Crystal	Space group	System	Functional	Remark	Net magnetic moment [μB/atom]
Co3Ni8	C2/m, no. 12	(100)-oriented surface, 3.8-Å-thick slab	LDA (VWN)	-	1.01
SrFeO2Cl	C2/m, no. 12	(100)-oriented surface, 9.5-Å-thick slab	HSE06 hybrid DFT	not the ground state	0.80